{"compound": "intermediate of the gas-phase reaction Ru(C2H5)Cp(CO)2 + Si(OH)3(Si(OH)3) → Ru(Si(OH)3)(C2H5)(CO)2 + Si(OH)3(cyclo[CHCHCHCHCH])", "system": "singlet, whose only reacting bonds are the old Ru-C and the new Ru-Si; second reactant: a molecular model of an oxygen vacancy, which is an Si-Si bond; surface modeled: silica", "method": "ωB97X-D3(BJ)", "Si-C distance (bond that the reaction forms) [Å]": 2.98, "Si-C Mayer bond order (bond that the reaction forms)": 0.05}
{"compound": "second transition state in the aqueous cleavage of the Si-C bond of SiF3-C6H5 (a cluster model of a low-k film, as made or after a plasma) by HF2⁻", "system": "3 further explicit waters, etchant at 1 mol/L, associative path; at this point: Si-F forms and H transfer", "method": "B3LYP-D4/C-PCM", "Si-C distance (bond to the leaving group) [Å]": 1.909, "magnitude of the imaginary frequency [cm-1]": 93, "Si-F distance (forming bond) [Å]": 2.402, "angle between the forming bond and the bond to the leaving group [degrees]": 82}
{"compound": "the second transition state in the aqueous cleavage of the Si-C bond of Si(OH)2F-CH2SiH3 (a cluster model of SiC or SiCO) by HF with H3O⁺", "system": "3 further explicit waters, etchant at 1 mol/L, its parts already together, associative path; at this point: Si-C breaks and H transfer", "method": "B3LYP-D4/C-PCM", "Si-C distance (bond to the leaving group) [Å]": 2.004, "magnitude of the imaginary frequency [cm-1]": 442}